DFT results

Calculations on a Ga atom (bonded to 4 O; 3.95 Å from the defect) at an O vacancy holding one H (charge -1; as H on metal; the missing O was bonded to 2 Ga and 1 Zn; nearest metals Zn at 1.4 Å, Ga at 1.4 Å, Ga at 2.0 Å, Zn at 3.4 Å and Zn at 3.7 Å) in InGaZnO4 quenched into the amorphous state at 3 K ps⁻¹ with LAK on r²SCAN geometries (remark: such values missed their lab check; a learned potential made the glass; it may ionize in a larger cell; metals trap two of the electrons, and in HSE06 such forms are almost never as stable as charge +1) yield a ⁷¹Ga quadrupolar coupling constant C_Q of -8.9 MHz.
Calculations on a Ga atom (bonded to 4 O at 1.81 to 1.91 Å) (the higher in coupling of 2 such) in amorphous In-Ga-Zn oxide (In:Ga:Zn = 2:2:1) (defect-free, quenched sample 8) with HSE06 on r²SCAN geometries (remark: such values missed their lab check; a learned potential made the glass) yield a ⁷¹Ga quadrupolar coupling constant C_Q of 23.7 MHz.
Calculations on a Ga atom (bonded to 5 O at 1.84 to 1.99 Å) in amorphous In-Ga-Zn oxide (In:Ga:Zn = 1:3:2) (defect-free, quenched sample 3) with LAK on r²SCAN geometries (remark: such values missed their lab check; a learned potential made the glass; the sign means little, as η is near 1) yield a ⁷¹Ga quadrupolar coupling constant C_Q of -7.0 MHz.
With HSE06 on r²SCAN geometries, we obtain for a Ga atom (bonded to 5 O; 3.54 Å from the defect) at interstitial H (charge -1; as H on metal; nearest metals Ga at 1.6 Å, In at 2.2 Å, Zn at 2.5 Å, In at 3.4 Å and Ga at 3.5 Å) in amorphous indium gallium zinc oxide with an atomic ratio of In:Ga:Zn = 1:1:4 (remark: such values missed their lab check; a learned potential made the glass; usually not the lowest form at this charge; includes a lasting rearrangement of the glass) a ⁷¹Ga quadrupolar coupling constant C_Q of 15.8 MHz.
With LAK on r²SCAN geometries, we obtain for a Ga atom (bonded to 5 O; to 4 O without the defect; 3.35 Å from the defect) at an O vacancy (charge 0; the missing O was bonded to 3 Ga; nearest metals Ga at 1.2 Å, Ga at 1.9 Å, Ga at 2.5 Å, Ga at 3.3 Å and Ga at 3.4 Å) in a-Ga2O3 (remark: such values missed their lab check; a learned potential made the glass; includes a lasting rearrangement of the glass) a ⁷¹Ga quadrupolar coupling constant C_Q of 8.7 MHz.
Calculations on a Ga atom (bonded to 5 O; 3.56 Å from the defect) at an O vacancy holding one H (charge -1; as H on metal; the missing O was bonded to 2 Ga and 1 Zn; nearest metals Ga at 1.2 Å, Ga at 1.8 Å, Zn at 2.5 Å, Ga at 3.3 Å and Ga at 3.3 Å) in amorphous ternary oxide containing gallium and zinc in a mole ratio of 5 to 1 with HSE06 on r²SCAN geometries (remark: such values missed their lab check; a learned potential made the glass; metals trap two of the electrons, and in HSE06 such forms are almost never as stable as charge +1; the sign means little, as η is near 1) yield a ⁷¹Ga quadrupolar coupling constant C_Q of -15.4 MHz.
Calculations on a Ga atom (bonded to 5 O at 1.84 to 2.27 Å) in amorphous indium gallium zinc oxide with an atomic ratio of In:Ga:Zn = 1:4:1 (defect-free, quenched sample 1) with LAK on r²SCAN geometries (remark: such values missed their lab check; a learned potential made the glass) yield a ⁷¹Ga quadrupolar coupling constant C_Q of -15.4 MHz.
With HSE06 on r²SCAN geometries, we obtain for a Ga atom (bonded to 5 O; 3.96 Å from the defect) at an O vacancy (charge 0; the missing O was bonded to 1 In and 3 Ga; nearest metals In at 1.8 Å, Ga at 1.9 Å, Ga at 2.3 Å, Ga at 2.3 Å and Ga at 3.2 Å) in amorphous ternary oxide containing indium and gallium in a mole ratio of 1 to 2 (remark: such values missed their lab check; a learned potential made the glass) a ⁷¹Ga quadrupolar coupling constant C_Q of -17.9 MHz.
Calculations on a Ga atom (bonded to 6 O; 2.77 Å from the defect) at interstitial H (charge +1; as a hydroxyl; nearest metals Ga at 2.4 Å, In at 2.7 Å, Ga at 2.8 Å, In at 2.9 Å and In at 3.1 Å) in amorphous ternary oxide containing indium and gallium in a mole ratio of 1 to 1 with LAK on r²SCAN geometries (remark: such values missed their lab check; a learned potential made the glass; includes a lasting rearrangement of the glass) yield a ⁷¹Ga quadrupolar coupling constant C_Q of -25.3 MHz.
With HSE06 on r²SCAN geometries, we obtain for a Ga atom (bonded to 4 O; 2.31 Å from the defect) at interstitial H (charge -1; as a hydroxyl; nearest metals Ga at 2.3 Å, Zn at 2.5 Å, Zn at 2.5 Å, Zn at 2.5 Å and Ga at 2.6 Å) in amorphous indium gallium zinc oxide with an atomic ratio of In:Ga:Zn = 4:2:3 (remark: such values missed their lab check; a learned potential made the glass; it may ionize in a larger cell; metals trap two of the electrons, and in HSE06 such forms are almost never as stable as charge +1) a ⁷¹Ga quadrupolar coupling constant C_Q of 22.6 MHz.
With r²SCAN, we obtain for a Ga atom (bonded to 5 O; 2.78 Å from the defect) at interstitial H (charge +1; as a hydroxyl; nearest metals Ga at 2.4 Å, Ga at 2.5 Å, Ga at 2.8 Å, Ga at 2.8 Å and In at 3.2 Å) in amorphous In-Ga-Zn oxide (In:Ga:Zn = 2:3:1) (remark: such values missed their lab check; a learned potential made the glass) a ⁷¹Ga quadrupolar coupling constant C_Q of 13.4 MHz and an electric-field-gradient (EFG) asymmetry η of 0.56.
Calculations on a Ga atom (bonded to 4 O; 3.46 Å from the defect) at an O vacancy (charge +2; the missing O was bonded to 2 In and 1 Zn; nearest metals In at 2.2 Å, Zn at 2.4 Å, In at 2.4 Å, In at 3.1 Å and Zn at 3.2 Å) in amorphous indium gallium zinc oxide with an atomic ratio of In:Ga:Zn = 2:1:1 with r²SCAN (remark: such values missed their lab check; a learned potential made the glass) yield a ⁷¹Ga quadrupolar coupling constant C_Q of 26.3 MHz and an electric-field-gradient (EFG) asymmetry η of 0.20.
Calculations on a Ga atom (bonded to 4 O; 3.60 Å from the defect) at an O vacancy (charge +2; the missing O was bonded to 3 In; nearest metals In at 2.3 Å, In at 2.5 Å, In at 3.0 Å, In at 3.2 Å and In at 3.5 Å) in amorphous indium gallium zinc oxide with an atomic ratio of In:Ga:Zn = 10:1:1 with LAK on r²SCAN geometries (remark: such values missed their lab check; a learned potential made the glass) yield a ⁷¹Ga quadrupolar coupling constant C_Q of 16.1 MHz.
With HSE06 on r²SCAN geometries, we obtain for a Ga atom (with a share of the trapped electrons; neighbours O at 1.86, 1.87 and 1.87 Å; nearest metal Ga at 2.58 Å; 1.6 Å from the defect) at an O vacancy (charge 0; the missing O was bonded to 2 Ga and 1 Zn; nearest metals Ga at 1.5 Å, Ga at 1.6 Å, Zn at 2.1 Å, Zn at 3.4 Å and Ga at 3.5 Å) in amorphous indium gallium zinc oxide with an atomic ratio of In:Ga:Zn = 1:2:1 (remark: such values missed their lab check; a learned potential made the glass) a ⁷¹Ga quadrupolar coupling constant C_Q of 6.4 MHz and an electric-field-gradient (EFG) asymmetry η of 0.39.
With HSE06 on r²SCAN geometries, we obtain for a Ga atom (bonded to 5 O at 1.85 to 1.99 Å) in amorphous indium gallium zinc oxide with an atomic ratio of In:Ga:Zn = 3:1:1 (defect-free, quenched sample 2) (remark: such values missed their lab check; a learned potential made the glass; the sign means little, as η is near 1) a ⁷¹Ga quadrupolar coupling constant C_Q of 15.0 MHz.
With LAK on r²SCAN geometries, we obtain for a Ga atom (bonded to 5 O at 1.86 to 2.03 Å) in amorphous ternary oxide containing indium and gallium in a mole ratio of 2 to 1 (defect-free, quenched sample 2) (remark: such values missed their lab check; a learned potential made the glass) a ⁷¹Ga quadrupolar coupling constant C_Q of 19.3 MHz.
Calculations on a Ga atom (bonded to 5 O at 1.85 to 2.07 Å) (the lower in coupling of 2 such) in amorphous ternary oxide containing indium and gallium in a mole ratio of 1 to 5 (defect-free, quenched sample 1) with HSE06 on r²SCAN geometries (remark: such values missed their lab check; a learned potential made the glass) yield a ⁷¹Ga quadrupolar coupling constant C_Q of -22.8 MHz.
With LAK on r²SCAN geometries, we obtain for a Ga atom (bonded to 5 O at 1.84 to 2.16 Å) in amorphous ternary oxide containing indium and gallium in a mole ratio of 3 to 1 (defect-free, quenched sample 4) (remark: such values missed their lab check; a learned potential made the glass) a ⁷¹Ga quadrupolar coupling constant C_Q of -21.7 MHz.
With HSE06 on r²SCAN geometries, we obtain for a Ga atom (bonded to 5 O; 3.89 Å from the defect) at an O vacancy holding one H (charge -1; as H on metal; the missing O was bonded to 3 Ga; nearest metals Ga at 1.9 Å, Ga at 1.9 Å, Ga at 2.3 Å, Zn at 3.2 Å and Ga at 3.3 Å) in amorphous ternary oxide containing gallium and zinc in a mole ratio of 2 to 1 (remark: such values missed their lab check; a learned potential made the glass; metals trap two of the electrons, and in HSE06 such forms are almost never as stable as charge +1) a ⁷¹Ga quadrupolar coupling constant C_Q of -18.4 MHz.
With HSE06 on r²SCAN geometries, we obtain for a Ga atom (bonded to 4 O; 3.76 Å from the defect) at an O vacancy (charge 0; the missing O was bonded to 2 In and 1 Ga; nearest metals Ga at 1.5 Å, In at 1.8 Å, In at 2.5 Å, Ga at 3.4 Å and Zn at 3.5 Å) in amorphous In-Ga-Zn oxide (In:Ga:Zn = 3:1:2) (remark: such values missed their lab check; a learned potential made the glass) a ⁷¹Ga quadrupolar coupling constant C_Q of -9.4 MHz.